Calculated properties

- Y3SnBr5 (C2/m): r2SCAN+rVV10 net magnetization 0.0 Bohr magnetons per atom
- Cs2AsF5 (Cmcm): DFT-r2SCAN net magnetization 0.0 Bohr magnetons per atom
- AcAlO₃ (Pm3̄m): DFT-r2SCAN net magnetization 0.0 Bohr magnetons per atom
- HgScBr3 (P-3): r2SCAN+rVV10 net magnetization 0.0 Bohr magnetons per atom
- Fe₈Ta₄Y (P6/mmm): DFT-r2SCAN (remark: the magnetic order is undecided) net magnetization 0.0 Bohr magnetons per atom
- H₄Mg₂Ru (Cmcm): r2SCANh net magnetization 0.0 Bohr magnetons per atom
- potassium metaniobate (KNbO₃) (P4mm): r2SCAN+rVV10 net magnetization 0.0 Bohr magnetons per atom
- cubic Zr2C (Fd-3m): DFT-r2SCAN net magnetization 0.0 Bohr magnetons per atom
- Al₂Ba₂Ga₂Sr (Immm): DFT-r2SCAN net magnetization 0.0 Bohr magnetons per atom
- BiTeBr (P21/m): r2SCAN+D4 net magnetization 0.0 Bohr magnetons per atom
- GdLiO₂ (Pnma): DFT-PBE net magnetization 0.0 Bohr magnetons per atom
- As₂KRh₂ (I4/mmm): DFT-r2SCAN net magnetization 0.0 Bohr magnetons per atom
- scheelite-type terbium chromate(V): r2SCAN+U (remark: 4f moments left out; the magnetic order is undecided) net magnetization 0.0 Bohr magnetons per atom
- Ge₆LaY₂ (P4₂/nmc): DFT-r2SCAN net magnetization 0.0 Bohr magnetons per atom
- Al₂Cs₂O₁₀Sn₃ (C2/m): DFT-r2SCAN net magnetization 0.0 Bohr magnetons per atom
- Ga₂O₇Si₂ (C2/m): DFT-r2SCAN net magnetization 0.0 Bohr magnetons per atom